Relaxed structures from a DFT study of In on Hf's site near the interface of amorphous HfO2 on amorphous InGa3Zn2O8

They can include metastable forms and reference structures, such as a clean host or a free molecule. Learned potentials proposed many of the starting structures, and made any amorphous part.

A periodic cell (Ga30Hf39In11O160Zn20, net moment 1 μB), relaxed in HSE06:
260
Lattice="11 0 0 0 11 0 0 0 25.96" pbc="T T T"
O 8.298 1.502 0.002
O 6.174 8.443 0.048
Ga 0.88 4.824 0.134
O 0.892 1.241 0.338
Ga 1.738 9.379 0.623
O 4.224 0.035 0.699
O 4.486 5.762 0.742
O 10.278 5.83 0.899
O 0.367 8.156 0.923
O 3.36 8.483 0.884
Zn 4.776 1.901 1.012
In 9.732 2.521 1.162
O 7.744 9.949 1.281
Zn 7.32 0.836 1.645
O 1.809 5.497 1.638
O 7.172 5.853 1.703
Zn 7.041 7.971 1.78
In 9.78 9.775 1.85
Zn 5.688 4.585 2.045
O 1.041 10.389 2.026
O 6.234 2.637 2.144
Ga 4.484 9.784 2.07
Ga 1.467 1.267 2.214
O 3.18 2.052 2.247
Ga 0.501 6.755 2.253
O 0.569 2.958 2.358
In 3.462 6.758 2.432
O 8.962 7.749 2.391
O 9.395 0.856 2.466
O 8.922 3.769 2.631
Ga 8.865 5.661 2.573
Zn 2.632 3.865 2.685
O 5.183 8.084 2.852
O 5.786 0.055 2.952
O 1.729 7.839 3.117
O 4.225 4.923 3.375
O 10.596 5.78 3.529
O 3.358 10.168 3.49
Zn 7.526 2.876 3.628
Zn 4.084 1.008 3.741
Ga 1.538 9.633 3.759
Ga 0.127 4.041 3.855
O 10.257 9.627 3.995
O 1.184 0.748 4.13
O 8.197 6.048 4.349
Ga 6.736 10.647 4.448
In 10.086 0.771 4.508
O 1.871 4.263 4.524
In 9.002 7.975 4.531
Ga 5.395 7.871 4.711
O 7.048 8.879 4.681
O 8.016 0.951 4.936
O 3.449 6.892 4.894
O 10.26 2.938 5.037
O 6.599 3.565 5.118
Ga 3.431 5.046 5.152
O 3.686 1.963 5.304
Ga 7.199 5.194 5.578
O 1.587 9.261 5.593
O 5.88 6.441 5.719
O 5.849 0.229 5.953
In 1.902 1.269 6.046
Zn 5.056 2.921 6.192
Ga 2.743 8.002 6.154
O 4.548 8.686 6.342
O 9.705 7.908 6.477
O 10.795 0.322 6.576
Zn 10.998 9.319 6.708
Ga 7.422 1.091 6.751
Ga 10.436 3.403 6.8
O 4.039 4.534 6.835
Ga 4.725 10.375 7.1
O 1.04 2.654 7.33
O 10.528 5.147 7.287
O 7.928 5.187 7.295
Zn 5.642 7.234 7.419
O 3.011 10.993 7.386
O 6.309 2.308 7.577
O 9.077 2.334 7.571
Ga 9.111 6.608 7.631
O 2.031 7.412 7.73
O 8.286 10.763 7.782
Ga 9.885 0.658 8.195
O 7.386 7.645 8.232
Zn 0.91 5.881 8.295
O 5.765 10.392 8.594
In 7.674 3.599 8.685
O 0.411 9.786 8.673
Ga 4.192 4.666 8.776
O 4.532 6.653 8.893
Ga 7.433 9.412 8.85
Ga 2.194 10.331 8.907
Zn 1.768 2.655 9.035
Zn 5.465 1.523 9.185
O 3.762 2.87 9.154
O 10.188 6.884 9.222
Ga 2.84 7.381 9.461
O 5.997 4.632 9.559
O 2.363 5.451 9.607
O 3.446 9.169 9.591
O 1.946 0.774 9.973
O 9.894 0.986 10.026
Ga 10.715 8.681 10.019
O 7.167 2.051 10.097
O 8.937 9.315 10.12
In 6.312 6.636 10.188
O 8.854 4.154 10.448
O 6.414 8.831 10.477
O 1.33 7.815 10.61
Ga 9.543 5.859 10.689
Ga 4.853 9.876 10.682
O 4.82 0.694 10.775
O 1.113 3.143 10.77
Ga 8.303 0.935 11.013
Zn 0.474 0.442 11.131
In 3.311 1.989 11.208
O 8.133 6.853 11.168
Ga 1.836 4.797 11.416
Zn 7.245 3.474 11.572
O 3.527 4.008 11.702
O 10.964 5.316 11.699
Ga 7.942 8.806 11.673
O 0.082 9.592 11.847
O 5.085 6.661 11.869
In 10.283 3.14 12.047
O 7.688 10.684 12.203
O 4.517 9.361 12.392
O 8.369 2.096 12.5
Ga 4.723 5.047 12.532
Ga 1.129 8.026 12.496
O 10.994 1.284 12.819
O 2.102 6.31 12.823
O 2.819 0.945 12.925
O 6.219 4.103 12.981
Zn 5.692 8.046 13.188
O 1.271 3.711 13.346
O 10.588 7.399 13.412
O 7.597 8.242 13.362
Zn 10.387 10.41 13.463
Zn 3.45 10.216 13.629
O 9.704 4.192 13.821
Hf 0.248 5.514 13.877
Hf 7.416 0.795 14.088
Hf 1.571 1.931 14.109
O 2.103 8.607 14.054
O 4.298 5.236 14.375
Zn 8.915 7.457 14.528
O 5.732 2.015 14.721
Hf 3.176 6.918 14.71
O 8.927 10.674 14.723
O 4.92 7.927 14.966
Hf 5.732 4.005 15.052
O 0.535 10.787 15.054
O 8.477 2.123 15.332
O 6.126 10.606 15.26
O 1.659 5.675 15.366
O 3.036 2.432 15.503
O 3.292 10.574 15.525
O 7.327 5.039 15.598
O 10.076 5.934 15.621
O 0.413 2.183 15.765
Hf 9.133 4.076 15.818
Hf 9.947 0.84 16.098
Hf 4.609 0.964 16.121
O 7.953 7.864 16.16
Hf 1.57 9.447 16.153
Hf 6.164 8.848 16.42
O 2.705 7.672 16.598
O 10.993 8.098 16.709
O 5.407 3.956 17.037
O 10.958 4.106 17.063
Hf 0.678 6.191 17.079
Hf 1.833 2.975 17.158
O 10.108 10.374 17.49
O 5.971 1.214 17.601
O 5.484 7.192 17.559
O 8.443 4.276 17.733
Hf 9.133 8.479 17.741
Hf 6.847 5.623 17.804
O 9.535 1.835 17.868
O 3.507 1.86 17.883
O 4.934 9.726 17.884
O 7.49 9.682 17.883
O 2.153 10.067 17.896
O 2.175 4.823 18.003
Hf 3.678 8.085 18.437
O 1.061 1.752 18.56
O 8.238 6.839 18.696
Hf 5.292 2.832 18.798
Hf 10.055 3.65 18.907
O 10.75 5.761 18.912
O 1.655 7.512 18.994
Hf 10.083 0.421 19.232
Hf 6.417 10.926 19.194
Hf 2.701 0.475 19.309
O 6.093 4.758 19.422
O 10.124 8.421 19.546
O 3.831 6.441 19.653
O 6.925 2.099 19.812
Hf 1.785 5.622 19.912
O 4.657 0.925 19.958
O 3.282 9.424 20.084
O 8.374 10.799 20.1
O 0.776 10.788 20.18
O 0.748 3.885 20.295
O 8.888 4.524 20.317
O 9.882 2.075 20.434
O 4.209 3.43 20.424
Hf 9.462 6.499 20.457
Hf 0.945 8.772 20.516
O 6.152 9.71 20.861
O 2.408 1.575 21.105
Hf 4.744 5.319 21.164
Hf 7.596 3.263 21.297
O 0.4 6.772 21.277
O 8.068 7.67 21.348
Hf 0.602 2.249 21.468
O 2.662 5.591 21.732
Hf 8.087 9.619 21.772
Hf 4.379 9.059 21.871
O 10.287 9.419 21.932
Hf 4.253 1.99 21.989
O 6.644 4.923 21.977
O 5.272 7.168 22.009
O 2.276 8.429 22.11
O 6.254 2.172 22.55
O 4.343 10.97 22.476
O 9.121 5.729 22.586
O 8.728 2.77 22.919
O 4.269 3.992 22.879
Hf 7.194 6.694 22.963
O 0.557 3.442 23.074
Hf 1.643 6.768 23.056
O 0.423 0.93 23.177
O 7.013 8.763 23.392
O 8.666 10.695 23.467
Hf 10.656 10.151 23.733
Hf 9.747 4.288 23.8
O 3.234 1.759 23.954
O 0.421 8.226 24.031
O 4.144 8.902 24.013
Hf 7.151 2.265 24.446
O 3.077 6.321 24.407
O 0.285 5.77 24.48
O 5.774 5.996 24.482
Hf 1.378 2.145 24.574
In 4.163 10.923 24.574
O 6.278 0.36 24.815
Hf 4.16 4.482 24.755
O 8.352 6.943 24.8
O 8.089 4.071 24.971
Hf 7.523 9.818 25.099
O 1.558 10.454 25.093
Hf 4.556 7.486 25.338
O 5.458 3.038 25.424
O 2.351 3.815 25.443
Hf 10.192 7.355 25.381
O 10.747 3.394 25.524
O 9.608 9.433 25.477
Zn 7.257 5.589 25.783

A periodic cell (Ga60Hf79In21O320Zn40, charge +1), relaxed in HSE06:
520
Lattice="11 11 0 -11 11 0 0 0 25.96" pbc="T T T"
O 8.343 12.506 0.053
Ga 0.89 4.918 0.153
Ga 0.913 15.789 0.173
O 0.72 1.355 0.393
O 5.796 8.828 0.375
Ga 1.748 20.228 0.484
O -6.735 10.976 0.64
O 4.124 11.096 0.623
O 0.655 18.764 0.58
O 4.497 5.751 0.727
O 4.458 16.741 0.712
O 3.228 8.425 0.809
Ga 1.681 9.373 0.755
O -0.851 16.644 0.773
O -0.67 5.929 0.901
O -7.569 8.447 0.884
O 0.176 8.315 1.028
Zn -6.246 12.875 0.99
Zn 4.786 12.903 0.987
In -1.492 13.488 1.084
In -1.182 2.528 1.167
O 7.892 9.826 1.34
O -3.321 9.894 1.31
Zn 7.177 7.895 1.572
Zn 7.417 11.775 1.629
O 1.812 5.573 1.663
O -3.844 5.862 1.711
Zn -3.752 11.769 1.727
O 1.756 16.418 1.703
O -3.774 16.875 1.736
Zn -4.006 7.951 1.793
Ga 4.681 9.721 1.834
In -1.309 9.743 1.939
O -9.963 10.27 1.885
In -1.098 20.837 1.854
Zn 5.656 15.625 2.049
Ga -6.557 9.753 2.073
O 1.049 10.488 2.086
Ga -9.58 12.261 2.134
O -4.787 13.596 2.116
Zn -5.292 15.591 2.052
O -7.843 13.007 2.185
O 3.174 13.068 2.241
O 6.142 13.707 2.158
Ga 0.337 17.793 2.222
Ga 0.473 6.81 2.283
O 0.48 13.793 2.293
O 0.604 3.033 2.399
O -1.695 11.838 2.436
Ga 1.511 12.268 2.386
In 3.359 17.774 2.412
O -1.488 18.698 2.41
In 3.464 6.746 2.49
O -2.105 7.722 2.465
O 9.399 11.881 2.489
O -2.073 3.8 2.604
Ga -2.162 5.686 2.628
O -2.186 14.653 2.635
Ga -2.109 16.514 2.597
Zn 2.606 3.826 2.695
Zn 2.709 14.885 2.662
O 5.918 11.052 2.826
O 5.159 8.013 2.861
O -5.856 8.053 2.861
O -5.262 11.02 2.982
O 1.736 7.929 3.051
O 1.616 18.83 3.086
O 3.502 10.18 3.308
O 4.216 4.863 3.357
O 4.215 15.992 3.377
O -7.699 10.143 3.462
O -0.383 16.581 3.457
O -0.408 5.82 3.559
Zn 7.497 13.933 3.563
Ga -9.525 9.626 3.735
Zn -6.987 11.984 3.713
Zn 4.209 11.984 3.666
Zn -3.544 13.762 3.672
Ga 1.749 9.683 3.756
Ga 0.206 14.908 3.812
Ga 0.132 4.083 3.882
O -9.818 11.739 4.037
O -0.678 20.7 4.038
O -0.927 9.672 4.055
O 1.222 11.704 4.212
O -2.767 17.074 4.32
O -2.817 6.032 4.402
Ga 6.817 10.634 4.363
Ga -4.314 10.62 4.486
In -0.939 11.753 4.524
In 10.095 11.832 4.516
O 1.926 15.124 4.521
In -1.879 18.972 4.491
O 1.872 4.218 4.556
In -2.074 7.979 4.598
O 7.157 8.867 4.57
Ga -5.667 7.831 4.713
Ga 5.502 7.896 4.659
O -4.028 8.855 4.738
O 3.355 6.812 4.872
O -3.034 11.963 4.926
O 8.035 11.95 4.931
O 3.375 17.893 4.897
O -0.746 2.969 5.047
O -0.705 13.875 5.026
O -4.427 14.587 5.11
O 6.601 14.554 5.104
Ga 3.428 4.996 5.157
Ga 3.426 16.048 5.153
O 3.76 12.883 5.26
O -7.322 12.954 5.279
Ga -3.787 16.208 5.538
Ga -3.83 5.177 5.609
O 1.636 9.25 5.558
O 1.591 20.29 5.589
O -5.184 6.398 5.727
O 5.88 6.445 5.67
O 5.875 11.152 5.866
O -5.173 11.23 5.988
In -9.106 12.26 6.014
Ga 2.753 7.95 6.134
In 1.961 12.32 6.064
Zn -5.949 13.902 6.188
Zn 5.066 13.91 6.162
Ga 2.711 19.014 6.168
O 4.562 8.658 6.269
O -6.481 8.672 6.357
O -1.282 7.916 6.504
O -1.261 18.903 6.459
O -0.172 0.361 6.57
O -0.204 11.322 6.586
Zn 0.027 9.331 6.668
Ga 7.395 12.032 6.718
Zn -0.006 20.352 6.691
Ga -0.541 3.415 6.811
O 4.063 4.522 6.842
Ga -3.589 12.088 6.762
Ga -0.559 14.387 6.784
O 4.019 15.493 6.826
Ga 4.73 10.349 7.033
Ga -6.292 10.358 7.122
O 1.079 2.679 7.306
O -3.073 5.186 7.31
O -0.46 5.161 7.292
O 1.058 13.671 7.332
O -0.476 16.134 7.266
O -3.077 16.196 7.265
Zn -5.365 7.242 7.417
Zn 5.646 7.214 7.382
O -7.997 11.004 7.387
O 3.033 10.991 7.373
O 6.319 13.273 7.546
O -1.886 2.355 7.593
Ga -1.868 6.595 7.635
O -4.692 13.315 7.578
O -1.923 13.33 7.559
Ga -1.886 17.609 7.606
O 2.041 7.42 7.729
O 2.008 18.407 7.737
O -2.723 10.762 7.784
O 8.316 10.757 7.754
O -3.621 7.64 8.228
O 7.388 7.648 8.202
Ga -1.114 11.646 8.193
Ga 9.894 11.681 8.19
Zn 0.925 5.888 8.303
Zn 0.899 16.867 8.29
O 5.786 10.4 8.517
O -5.244 10.378 8.612
In -3.316 3.577 8.672
O 0.429 9.785 8.663
In -3.319 14.608 8.666
O 0.4 20.801 8.662
Ga 4.203 4.663 8.774
Ga 7.434 9.416 8.817
Ga 4.2 15.655 8.768
O -6.476 6.634 8.888
O 4.547 6.656 8.871
Ga -3.562 9.404 8.851
Ga -8.813 10.331 8.9
Ga 2.209 10.335 8.895
Zn 1.779 2.648 9.02
Zn 1.765 13.662 9.047
O -0.799 6.885 9.229
Zn -5.535 12.534 9.19
Zn 5.474 12.489 9.153
O -7.226 13.87 9.162
O 3.767 13.862 9.152
O -0.815 17.881 9.203
Ga 2.855 7.385 9.457
Ga 2.832 18.373 9.458
O 2.384 5.458 9.61
O -7.558 9.162 9.573
O 3.464 9.171 9.576
O -4.992 15.633 9.566
O 6.009 15.62 9.55
O 2.347 16.448 9.609
Ga -0.267 8.684 10.009
O -9.049 11.773 9.971
O 1.961 11.775 9.97
O -1.105 11.986 10.022
O 9.894 11.991 10.027
Ga -0.292 19.683 9.998
O -2.049 9.311 10.116
O 8.933 9.32 10.098
O 7.165 13.044 10.085
O -3.827 13.059 10.09
In -4.677 6.63 10.173
In 6.316 6.646 10.168
O 6.409 8.849 10.45
O -2.146 15.16 10.434
O -2.133 4.151 10.451
O -4.573 8.827 10.478
O 1.348 7.825 10.61
O 1.316 18.825 10.602
Ga -1.449 5.862 10.691
Ga -6.139 9.877 10.651
Ga 4.842 9.864 10.693
Ga -1.459 16.864 10.673
O 1.127 3.146 10.756
O -6.172 11.696 10.778
O 4.835 11.678 10.755
O 1.095 14.143 10.771
Ga -2.695 11.945 11.009
Ga 8.305 11.942 11.009
Zn -10.527 11.446 11.12
Zn 0.48 11.456 11.123
O -2.866 17.864 11.149
O -2.863 6.849 11.169
In -7.686 12.992 11.201
In 3.337 12.983 11.198
Ga 1.85 4.794 11.413
Ga 1.829 15.793 11.414
Zn -3.763 14.487 11.548
Zn 7.244 14.479 11.549
Ga 7.938 8.821 11.646
O 3.542 4.011 11.709
O -0.016 5.328 11.691
Ga -3.045 8.808 11.666
O 3.524 15.005 11.697
O -0.051 16.317 11.704
O 0.101 9.606 11.848
O 0.075 20.604 11.849
O -5.911 6.662 11.851
O 5.089 6.668 11.854
In -0.717 3.156 12.027
In -0.726 14.15 12.051
O -3.297 10.694 12.204
O 7.699 10.691 12.202
O -6.486 9.354 12.362
O 4.499 9.355 12.397
Ga 4.734 5.059 12.529
Ga 1.145 8.042 12.494
O -2.632 13.114 12.497
O 8.363 13.105 12.498
Ga 4.724 16.05 12.511
Ga 1.125 19.043 12.485
O -0.006 1.306 12.803
O 2.12 6.327 12.834
O 0.004 12.296 12.821
O 2.1 17.327 12.811
O -8.175 11.958 12.923
O 2.841 11.965 12.933
O -4.752 15.136 12.986
O 6.225 15.114 12.961
Zn 5.689 8.047 13.18
Zn -5.301 8.052 13.164
O 1.286 3.728 13.329
O 7.586 8.253 13.329
O 1.279 14.731 13.334
O -0.398 7.411 13.404
O -3.398 8.253 13.356
O -0.411 18.405 13.406
Zn -0.596 10.423 13.461
Zn 10.398 10.442 13.46
Zn -7.531 10.231 13.597
Zn 3.459 10.233 13.641
O -1.287 4.214 13.805
Hf 0.264 5.526 13.867
O -1.284 15.19 13.857
Hf 0.25 16.522 13.872
O 2.105 19.629 14.042
Hf 1.566 1.943 14.095
O 2.111 8.621 14.068
Hf -3.569 11.809 14.084
Hf 7.431 11.813 14.08
Hf 1.58 12.956 14.1
O 4.321 5.247 14.381
O 4.31 16.251 14.359
Zn -2.075 7.467 14.512
Zn -2.078 18.491 14.472
Hf 3.182 6.923 14.71
O -2.058 10.699 14.72
O 8.951 10.702 14.73
O -5.258 13.039 14.722
O 5.745 13.03 14.701
Hf 3.188 17.934 14.681
O -6.075 7.948 14.948
O 4.924 7.942 14.966
O -10.426 10.855 15.041
Hf -5.232 15.025 15.039
Hf 5.752 15.025 15.026
O 0.541 10.798 15.066
O -4.858 10.63 15.265
O 6.129 10.623 15.251
O -2.519 13.145 15.347
O 8.479 13.152 15.331
O 1.681 16.673 15.341
O 1.671 5.676 15.372
O -7.664 10.574 15.501
O 3.316 10.589 15.54
O -7.967 13.429 15.498
O 3.038 13.449 15.507
O -3.662 5.07 15.581
O -0.908 5.959 15.614
O -3.647 16.053 15.64
O -0.896 16.944 15.636
O 0.394 2.253 15.739
Hf -1.854 4.105 15.803
O 0.421 13.2 15.761
Hf -1.83 15.087 15.853
O -3.039 7.898 16.142
Hf -9.398 9.489 16.119
Hf 1.587 9.46 16.148
Hf -1.044 11.86 16.098
Hf 9.961 11.893 16.094
Hf -6.387 11.988 16.109
Hf 4.622 12.002 16.11
O -3.035 18.943 16.085
Hf -4.829 8.86 16.408
Hf 6.16 8.877 16.404
O 2.712 7.677 16.605
O 2.702 18.675 16.578
O 0.025 19.139 16.642
O 0.004 8.124 16.715
O 5.431 14.932 17.01
Hf 0.73 17.235 17.036
Hf 1.837 3.013 17.14
O -0.037 4.136 17.072
Hf 0.685 6.212 17.079
O -5.566 14.984 17.05
O -0.028 15.103 17.088
Hf 1.839 13.988 17.165
O -5.518 7.197 17.534
O 5.497 7.181 17.544
O -0.914 10.404 17.501
O 10.158 10.413 17.465
O -5.038 12.219 17.612
O 5.973 12.197 17.605
Hf -1.84 19.565 17.617
O -2.552 4.278 17.712
Hf -1.866 8.497 17.733
Hf -4.144 5.631 17.781
O 7.519 9.742 17.846
O -2.537 15.325 17.802
Hf -4.192 16.605 17.788
O -1.468 1.833 17.889
O -6.05 9.722 17.914
O -3.516 9.687 17.889
O 4.959 9.694 17.915
O -8.792 10.095 17.866
O 2.144 10.084 17.901
O -7.481 12.903 17.882
O -1.454 12.876 17.874
O 3.516 12.87 17.889
O 2.18 4.847 18.015
O 2.203 15.842 17.981
Hf -7.318 8.096 18.416
Hf 3.689 8.078 18.436
O 1.072 1.781 18.524
O 1.065 12.767 18.585
O -2.764 17.923 18.602
O -2.751 6.846 18.664
Hf -5.709 13.832 18.808
Hf 5.322 13.832 18.783
O -0.219 16.774 18.842
Hf -0.939 3.649 18.902
O -0.236 5.777 18.92
Hf -0.94 14.683 18.933
O 1.667 7.529 19.006
O 1.654 18.527 18.965
Hf -4.602 10.92 19.193
Hf 6.437 10.915 19.215
Hf -0.948 11.446 19.234
Hf 10.091 11.41 19.247
Hf -8.315 11.514 19.293
Hf 2.709 11.487 19.303
O 6.073 15.783 19.388
O -0.875 8.44 19.541
O -4.875 15.75 19.458
O -0.857 19.502 19.458
O 3.845 6.434 19.659
O 3.831 17.471 19.658
O -4.064 13.122 19.803
O 6.944 13.096 19.819
Hf 1.768 5.633 19.924
Hf 1.795 16.637 19.884
O -6.36 11.943 19.98
O 4.679 11.908 19.956
O -7.753 9.414 20.095
O 3.288 9.443 20.072
O -10.181 10.794 20.125
O -2.649 10.808 20.095
O 8.392 10.782 20.14
O 0.743 10.823 20.202
Hf -1.508 17.637 20.196
O 0.735 3.9 20.318
O -2.131 4.52 20.27
O 0.764 14.892 20.262
Hf -1.545 6.506 20.439
O -6.794 14.436 20.446
O 4.233 14.424 20.405
O -1.106 2.066 20.452
Hf 0.936 8.791 20.503
O -1.167 13.118 20.454
O -2.015 15.652 20.497
Hf 0.998 19.792 20.523
O 6.219 9.633 20.868
O -4.882 9.738 20.902
O -8.625 12.62 21.122
O 2.436 12.579 21.099
Hf 4.757 16.313 21.141
Hf 4.716 5.305 21.171
O 0.37 17.77 21.223
O 0.406 6.812 21.286
O -2.97 7.675 21.298
Hf 7.64 14.248 21.312
Hf -3.405 14.3 21.282
Hf 0.613 13.238 21.413
Hf 0.572 2.292 21.542
O -2.731 18.568 21.511
O 2.661 5.615 21.745
O 2.649 16.56 21.704
Hf 4.38 9.084 21.839
Hf -2.934 9.626 21.78
Hf 8.191 9.579 21.806
Hf -6.633 9.03 21.86
O -0.63 20.509 21.855
O -4.348 4.906 21.952
O -5.717 7.166 22.006
O 5.246 7.167 22.006
O -0.774 9.403 21.957
Hf -6.791 13.006 22.012
Hf 4.296 12.99 21.963
O -4.338 15.958 22.002
O 2.277 8.477 22.098
O 2.272 19.409 22.148
O -1.866 5.729 22.468
O -6.787 10.959 22.513
O 4.43 10.969 22.452
O -4.769 13.18 22.5
O 6.293 13.149 22.559
O -2.23 2.798 22.943
Hf -3.771 6.678 22.931
O -6.738 15 22.926
O 4.278 14.982 22.854
O -2.375 13.92 23
O 0.513 14.412 23.047
Hf -3.953 17.733 22.969
Hf 1.619 17.696 23.049
O 0.508 3.494 23.123
Hf 1.654 6.83 23.061
O 0.469 11.901 23.104
O 0.463 0.948 23.243
O -3.855 8.726 23.445
O 7.047 8.735 23.448
O -2.409 10.825 23.413
O 8.788 10.558 23.525
Hf -0.434 10.203 23.719
Hf -0.171 21.082 23.739
Hf -1.293 4.4 23.842
O -2.138 16.964 23.804
O 0.21 19.055 23.834
O 3.284 12.708 23.904
O -6.739 8.915 23.998
O 4.189 8.9 23.977
O -7.836 12.704 24.032
O 0.491 8.332 24.095
Hf -1.24 15.183 24.067
O 3.123 17.332 24.35
O 3.119 6.359 24.397
Hf -3.948 13.181 24.434
O 0.32 5.852 24.459
O -5.189 5.959 24.474
Hf -7.102 10.839 24.545
In 4.393 10.925 24.546
Hf 1.446 13.176 24.452
Hf 7.203 13.228 24.459
O 0.378 16.632 24.487
O 5.883 6.077 24.58
Hf 1.276 2.216 24.672
O -2.518 6.684 24.712
O -4.977 11.338 24.654
Hf 4.2 15.463 24.737
Hf 4.148 4.525 24.821
O -9.128 10.182 24.885
O 6.439 11.285 24.852
O -2.938 4.027 24.985
Hf -3.546 9.938 25.121
Hf 7.721 9.701 25.17
Hf -6.393 7.434 25.337
O 1.275 10.567 25.289
Hf -0.907 18.248 25.314
Hf -0.806 7.411 25.368
Hf 4.531 7.539 25.378
O -1.529 9.387 25.358
O -5.563 14.033 25.402
O 5.468 13.986 25.369
O -2.807 14.783 25.383
O 2.391 14.778 25.439
O -0.283 3.548 25.535
O 2.355 3.86 25.473
O -1.12 20.502 25.546
O -0.158 14.196 25.58
O -2.889 18.594 25.657
Zn -3.732 5.549 25.808
Zn -3.553 16.567 25.772
O 0.853 11.824 25.884
O -2.85 12.176 25.866
O -4.761 8.394 25.95
